Simulation summary

Ga,P-codoped polar orthorhombic Hf0.5Zr0.5O2 (Pca2₁) with 6.25% Ga and 6.25% P on the cation sites, stress-free, one Hf14Zr14Ga2P2O64 SQS, monodomain, 1 = long axis, 3 = polarization direction with fluorite as the nonpolar reference
functional: LDA
remark: not checked against measurements
piezoelectric constant e31: -0.85 C/m²
piezoelectric constant e32: -1.14 C/m²
piezoelectric constant e15: -0.01 C/m²
piezoelectric constant e24: 0.78 C/m²

Gd,Ti-codoped polar orthorhombic (Pca2_1) Hf0.5Zr0.5O2 with Gd on 6.25% and Ti on 3.12% of the cation sites and compensating vacancies on 1.56% of the O sites, stress-free, one Zr15Hf14Gd2TiO63 SQS, monodomain, 1 = long axis, 3 = polarization direction with fluorite as the nonpolar reference
functional: r2SCAN
remark: not checked against measurements
piezoelectric constant e31: -2.18 C/m²
piezoelectric constant e32: -1.68 C/m²
piezoelectric constant e15: -0.27 C/m²
piezoelectric constant e24: 0.71 C/m²